Calculated properties

Calculations on interstitial O near the interface of Al2O3 on Ge(001) (0.5 Å into the Ge from interface 2, the lower (001) face of Ge against Al2O3, bonded to 3 Ge at charge 0, bonded to 1 Al + 2 Ge at charge -2) with DFT-r2SCAN (remark: one site in one model; includes a wider rearrangement of the stack; the defect moves or rebonds away from this site; not converged with the cell's size; its depth differs with its charge; the same calculation in HSE06 missed its lab check) yield a Hubbard U of the defect level, U_eff, with q = -1 as the middle charge state of -0.10 eV.
Calculations on near-interfacial H_i defect in an a-HfO2/a-Al2O3 stack (2.7 Å deep in the amorphous HfO2 measured from interface #1, number of bonds: 1 to O for charge +1 e, 2 to Hf for charge -1 e) with HISS (remark: one site in one model; includes a wider rearrangement of the stack; the H stays a proton, with its electrons on the stack's own atoms; its depth differs with its charge; the same calculation in HSE06 missed its lab check) yield a Hubbard U of the defect level, U_eff, with q = 0 as the middle charge state of -2.98 eV.
With HISS, we obtain for B_i point defect near the SiO2-on-Si3N4 interface (1.1 Å into the amorphous Si3N4 from interface 2, bonded to 1 N + 2 O at charge +3, bonded to 1 N + 1 O + 1 Si at charge -1) (remark: one site in one model; includes a wider rearrangement of the stack; its rebonding leaves an atom further out short of a bond; the defect moves or rebonds away from this site; the same calculation in HSE06 missed its lab check) a Hubbard U of the defect level, U_eff, with q = +2 as the middle charge state of -1.31 eV and a Hubbard U of the defect level, U_eff, with q = +1 as the middle charge state of 2.42 eV.
With HISS, we obtain for an In vacancy near the interface of Al2O3 on In-terminated InP(001) (9.4 Å into the InP from interface 2, the lower cation-terminated (001) face of InP against Al2O3, at a site bonded to 4 P) (remark: one site in one model; the defect moves or rebonds away from this site; the same calculation in HSE06 missed its lab check) a Hubbard U of the defect level, U_eff, with q = 0 as the middle charge state of 0.09 eV, a Hubbard U of the defect level, U_eff, with q = -1 as the middle charge state of -0.85 eV and a Hubbard U of the defect level, U_eff, with q = -2 as the middle charge state of 0.61 eV.
Calculations on interstitial O near the interface of Hf0.5Zr0.5O2/SiO2 on Si(001) (0.9 Å into the amorphous SiO2 from interface 1, the upper (001) face of Si against SiO2, bonded to 2 Si at charge +1, bonded to 2 Si at charge -2) with TASK (remark: one site in one model; its rebonding leaves an atom further out short of a bond; the defect moves or rebonds away from this site; not converged with the cell's size; its depth differs with its charge; the same calculation in HSE06 missed its lab check) yield a Hubbard U of the defect level, U_eff, with q = -1 as the middle charge state of -2.23 eV.
Calculations on the arsenic vacancy near the interface between Al2O3 and Ga-terminated GaAs(001) (7.6 Å deep in GaAs, measured from interface 1 (upper cation-terminated (001) face of GaAs against Al2O3), 4 Ga neighbours) with DFT-HSE06 (remark: one site in one model; the defect moves or rebonds away from this site; not converged with the cell's size; this method missed its lab check) yield a Hubbard U of the defect level, U_eff, with q = -1 as the middle charge state of 0.66 eV and a Hubbard U of the defect level, U_eff, with q = -2 as the middle charge state of -0.57 eV.
With DFT-HSE06, we obtain for V_Ga near the interface of Al2O3 with the (110) face of In0.5Ga0.5As (9.1 Å into the In0.5Ga0.5As from interface 2, lower (110) In0.5Ga0.5As surface against Al2O3, 4 As nearest neighbours) (remark: one site in one model; this method missed its lab check) a Hubbard U of the defect level, U_eff, with q = -2 as the middle charge state of 0.14 eV.
With DFT-HSE06, we obtain for a Ga vacancy near the interface of SiO2 on the polar faces of GaN (3.3 Å into the GaN from interface 1, the Ga face, (0001), of GaN against SiO2, at a site bonded to 4 N) (remark: one site in one model; a broken-symmetry spin state; this method missed its lab check) a Hubbard U of the defect level, U_eff, with q = 0 as the middle charge state of 0.58 eV.
With HISS, we obtain for V_C near the interface of SiO2 on the 4H polytype of SiC, (1-100) face (4-fold Si-coordinated site in 4H-SiC, 5.6 Å away from interface 1) (remark: one site in one model; the same calculation in HSE06 missed its lab check) a Hubbard U of the defect level, U_eff, with q = -1 as the middle charge state of 0.09 eV.
With DFT-HSE06, we obtain for Zn on Al's site near the interface of amorphous Al2O3 on amorphous InGaZnO4 (0.9 Å into the amorphous Al2O3 from interface 1, at a site bonded to 4 O) (remark: one site in one model; includes a wider rearrangement of the stack; involves a charge at which the stack's own anions bond to each other; not converged with the cell's size; this method missed its lab check) a Hubbard U of the defect level, U_eff, with q = 0 as the middle charge state of -0.39 eV.
Calculations on an O vacancy near the interface of amorphous Al2O3 on SnO(001) (4.9 Å into the amorphous Al2O3 from interface 2, at a site bonded to 3 Al) with HSE06+D3(BJ) (remark: one site in one model; a lower structure may be missing; this method missed its lab check) yield a Hubbard U of the defect level, U_eff, with q = +1 as the middle charge state of -1.14 eV.
Calculations on interstitial H near the interface of pseudomorphic Ge on Si(001) (4.1 Å deep in the Si from interface 1, bonds to 2 Si at charge +1 vs. 1 Si at charge -1) with DFT-r2SCAN (remark: one site in one model; its depth differs with its charge; the same calculation in HSE06 missed its lab check) yield a Hubbard U of the defect level, U_eff, with q = 0 as the middle charge state of -0.15 eV.
Calculations on an N vacancy near the interface of Si3N4 on the polar faces of Al0.25Ga0.75N (1.5 Å into the amorphous Si3N4 from interface 1, the metal face, (0001), of Al0.25Ga0.75N against Si3N4, at a site bonded to 1 Ga + 2 Si) with DFT-HSE06 (remark: one site in one model; the defect moves or rebonds away from this site; not converged with the cell's size; this method missed its lab check) yield a Hubbard U of the defect level, U_eff, with q = 0 as the middle charge state of -0.55 eV.
With HISS, we obtain for an O vacancy near the interface of amorphous SiO2 on monolayer MoS2 (3.2 Å into the amorphous SiO2 from interface 2, at a site bonded to 2 Si) (remark: one site in one model; not converged with the cell's size; the same calculation in HSE06 missed its lab check) a Hubbard U of the defect level, U_eff, with q = +1 as the middle charge state of -0.90 eV.
With DFT-r2SCAN, we obtain for interstitial H near the interface of SiO2 on Ge(001) (5.6 Å into the amorphous SiO2 from interface 2, bonded to 1 O at charge +1, bonded to 1 Si at charge -1) (remark: one site in one model; its depth differs with its charge; the same calculation in HSE06 missed its lab check) a Hubbard U of the defect level, U_eff, with q = 0 as the middle charge state of -1.88 eV.
With DFT-HSE06, we obtain for V_Ga near the interface of HfO2 with the (0001) face of GaN (3.5 Å deep in GaN from interface 1, the Ga-polar (0001) face of GaN in contact with HfO2, 4-fold N coordinated) (remark: one site in one model; the defect moves or rebonds away from this site; includes a wider rearrangement of the stack; not converged with the cell's size; an unsure charge correction; this method missed its lab check) a Hubbard U of the defect level, U_eff, with q = +3 as the middle charge state of 1.08 eV.
With TASK, we obtain for Si substituting for Al near the a-Al2O3/a-SiO2 interface (0.1 Å from interface 2 in a-Al2O3, coordinated by 4 O) (remark: one site in one model; includes a wider rearrangement of the stack; not converged with the cell's size; the same calculation in HSE06 missed its lab check) a Hubbard U of the defect level, U_eff, with q = 0 as the middle charge state of -2.18 eV.
With TASK, we obtain for near-interfacial H_i defect in an a-Y2O3/a-SiO2 stack (2.0 Å deep in the amorphous SiO2 measured from interface #1, number of bonds: 1 to O for charge +1 e, 1 to Si for charge -1 e) (remark: one site in one model; includes a wider rearrangement of the stack; the H stays a proton, with its electrons on the stack's own atoms; not converged with the cell's size; the same calculation in HSE06 missed its lab check) a Hubbard U of the defect level, U_eff, with q = 0 as the middle charge state of -3.62 eV.
Calculations on O_i close to the Ge(001)–HfO2 boundary (5.9 Å into the amorphous HfO2 from interface 1, the upper (001) face of Ge against HfO2, bonded to 3 Hf + 1 O at charge 0, bonded to 3 Hf at charge -2) with TASK (remark: one site in one model; includes a wider rearrangement of the stack; the defect moves or rebonds away from this site; its depth differs with its charge; the same calculation in HSE06 missed its lab check) yield a Hubbard U of the defect level, U_eff, with q = -1 as the middle charge state of -1.47 eV.
Calculations on Ga vacancy near the pseudomorphic Al0.25Ga0.75N/GaN(0001) interface (3.5 Å inside Al0.25Ga0.75N, measured from interface 2 with the N-polar (000-1) face of GaN, bonded to 4 N) with TASK (remark: one site in one model; the defect moves or rebonds away from this site; includes a wider rearrangement of the stack; the same calculation in HSE06 missed its lab check) yield a Hubbard U of the defect level, U_eff, with q = +3 as the middle charge state of 0.97 eV.
With HISS, we obtain for a missing Si atom close to the SiO2/Si(111) heterointerface (8.0 Å into the Si from interface 1, Si coordination 4) (remark: one site in one model; the same calculation in HSE06 missed its lab check) a Hubbard U of the defect level, U_eff, with q = +1 as the middle charge state of 0.33 eV.
With HISS, we obtain for near-interfacial O_i defect in an a-SiO2/a-InGaZnO4 stack (within amorphous InGaZnO4 at 4.7 Å from interface 1, bonding changes from 1 In + 1 O + 1 Zn at charge +2 to 1 Ga + 1 In + 1 Zn at charge -2) (remark: one site in one model; not converged with the cell's size; the same calculation in HSE06 missed its lab check) a Hubbard U of the defect level, U_eff, with q = -1 as the middle charge state of -1.44 eV.
With TASK, we obtain for a vacant As site close to the coherent, pseudomorphic In0.5Al0.5As/In0.5Ga0.5As(001) interface (0.7 Å into the In0.5Ga0.5As from interface 1, at a site bonded to 1 Al + 1 Ga + 2 In) (remark: one site in one model; the defect moves or rebonds away from this site; not converged with the cell's size; the same calculation in HSE06 missed its lab check) a Hubbard U of the defect level, U_eff, with q = -2 as the middle charge state of -0.10 eV.
Calculations on near-interfacial O_i defect in an a-HfO2/a-In2O3 stack (charge-dependent bonding (+2: 1 Hf + 2 O, -2: 3 Hf), 0.3 Å within a-HfO2 from interface 2) with DFT-HSE06 (remark: one site in one model; not converged with the cell's size; its depth differs with its charge; this method missed its lab check) yield a Hubbard U of the defect level, U_eff, with q = 0 as the middle charge state of 1.81 eV.
Calculations on interstitial O near the interface of Al2O3 on Al0.25Ga0.75N(0001) (4.8 Å into the Al0.25Ga0.75N from interface 1, the Ga face, (0001), of Al0.25Ga0.75N against Al2O3, bonded to 2 Al + 2 Ga at charge +2, bonded to 3 Al at charge -2) with DFT-r2SCAN (remark: one site in one model; includes a wider rearrangement of the stack; the defect moves or rebonds away from this site; the same calculation in HSE06 missed its lab check) yield a Hubbard U of the defect level, U_eff, with q = +1 as the middle charge state of -0.46 eV, a Hubbard U of the defect level, U_eff, with q = 0 as the middle charge state of 2.40 eV and a Hubbard U of the defect level, U_eff, with q = -1 as the middle charge state of -0.75 eV.
Calculations on gallium on the arsenic site near the HfO2/GaAs(110) interface (5.2 Å deep in GaAs, measured from interface 1 (upper (110) face of GaAs against HfO2), 4 Ga neighbours) with TASK (remark: one site in one model; the same calculation in HSE06 missed its lab check) yield a Hubbard U of the defect level, U_eff, with q = 0 as the middle charge state of 0.47 eV and a Hubbard U of the defect level, U_eff, with q = -1 as the middle charge state of 0.19 eV.
With DFT-r2SCAN, we obtain for interstitial H near the interface of HfO2 on In-terminated InP(001) (0.5 Å into the amorphous HfO2 from interface 2, the lower cation-terminated (001) face of InP against HfO2, bonded to 1 H at charge +1, bonded to 1 Hf + 1 In at charge -1) (remark: one site in one model; the defect moves or rebonds away from this site; a charge may be bound only by the small cell; the same calculation in HSE06 missed its lab check) a Hubbard U of the defect level, U_eff, with q = 0 as the middle charge state of -0.07 eV.
With HISS, we obtain for interstitial O2 in amorphous Ga-Zn-O (Ga:Zn = 1:1) (adjacent to a void, where the 0 charge state is a spin-triplet O2 molecule with one O coordinated to Zn at 2.33 Å and the other to no cation) (remark: a learned potential made the glass; not checked against measurements, and a related check on crystals missed; one site in one model; includes a lasting rearrangement of the glass) an effective Hubbard correlation energy U of the defect of 0.71 eV.
Calculations on interstitial H near the interface of ZrO2/SiO2 on Si(001) (0.7 Å into the amorphous SiO2 from interface 2, the first interface of SiO2 with ZrO2, bonded to 1 O at charge +1, bonded to 1 Zr at charge -1) with DFT-HSE06 (remark: one site in one model; the H stays a proton, with its electrons on the stack's own atoms; its depth differs with its charge; this method missed its lab check) yield a Hubbard U of the defect level, U_eff, with q = 0 as the middle charge state of -3.95 eV.
With DFT-HSE06, we obtain for near-interfacial O_i defect in an a-HfO2/a-In3GaZn2O8 stack (a-HfO2, 1.0 Å from interface 1, neighbours 2 Hf + 1 O + 1 Zn at q = +2, 1 Hf + 1 In + 1 Zn at q = -2) (remark: one site in one model; this method missed its lab check) a Hubbard U of the defect level, U_eff, with q = 0 as the middle charge state of 0.87 eV and a Hubbard U of the defect level, U_eff, with q = -1 as the middle charge state of -0.76 eV.
With HISS, we obtain for interstitial Cl near the interface of HfO2/SiO2 on Si(001) (model 2) (1.7 Å into the amorphous SiO2 from interface 4, the lower (001) face of Si against SiO2, bonded to 1 Si at charge +1, bonded to 1 Hf + 1 Si at charge -1) (remark: one site in one model; its rebonding leaves an atom further out short of a bond; not converged with the cell's size; its depth differs with its charge; the same calculation in HSE06 missed its lab check) a Hubbard U of the defect level, U_eff, with q = 0 as the middle charge state of 0.63 eV.